compound	symmetry	case	measured	theory	calculated E_g [eV]
MoSe2	C2/m, No. 12	+0.75% (100) biaxial strain	unstrained MoSe2 (2H, P63/mmc): band gap = 1.1 eV (indirect)	HISS	0.00
CrOCl	-	sheet, -0.5% uniaxial strain in its plane, at right angles to a shortest lattice vector	-	PBEsol+U	1.75
Ni2SiSe4	Fd-3m, No. 227	-	-	LDA	0.00
HfZr2SiC4	P3m1, No. 156	under 2.5 GPa	-	DD-RSH-CAM	1.26
Lu3O8	P-62m, No. 189	keeping the U3O8 lattice	-	HSE06	0.00
Li2MgSiS4	I-4, No. 82	+1% (001) biaxial strain	-	B1WC	4.44
Mn2HfMoO8	Cmmm, No. 65	-	-	HSE06	0.00
Mn2Ga5	P4/mbm, No. 127	+2.4% (110) biaxial strain	-	PBEsol	0.00
CaSnTeO6	P312, No. 149	under uniaxial strain of +2% in the [1-100] direction	-	HSE06	4.54
CaAgZnSi2	I-4m2, No. 119	-	-	SCAN	0.00
GdAlH6	R-3m, No. 166	keeping the PrAlH6 lattice	-	r²SCAN	2.19
ZnHgSSe	P3m1	-	-	M11	5.57
Co3Ni2	P4/mmm, No. 123	+1.5% (110) biaxial strain	-	PBEsol	0.00
Rh3Ni3Ru2Al8	P4/mmm	P4/mmm order with 67% unlike pairs	-	HSE03+SOC	0.00
HBr phase III	-	-	-	HSE06@PBE	5.87
Bi2O2Se	I4/mmm, No. 139	-	-	r²SCAN	0.83
Mg2ZnBN3	P63/mmc	-0.75% biaxial strain in the (0001) plane	-	HSE06	2.14
Zn3SnHg2S6	P1, No. 1	under uniaxial strain of -1.2% in the [100] direction	-	HSE06	1.32
CdAl4Sb4Se	R3m, No. 160	under uniaxial strain of -1.2% in the [11-20] direction	-	PBEsol	0.67
TiSOCl6	P-1, No. 2	-1% (001) biaxial strain	-	HSE06+D3(BJ)	3.66
FePb4	P4/mcc, No. 124	keeping the FeSn4 lattice	-	MS1	0.00
ZrPtAl	P-62m, No. 189	under uniaxial strain of -3% in the [1-100] direction	-	HSE06	0.00
ZnSc2SnN4	Pm, No. 6	keeping the ZnGa2SnN4 lattice	-	HSEsol	2.36
CaInI3	P21/m, No. 11	-	-	vdW-DF3-opt1	2.55